DFT results

Calculations on SrMn2Pt3 (P6/mmm) with r²SCAN yield a Fermi-level density of states of 0.53 per eV per atom.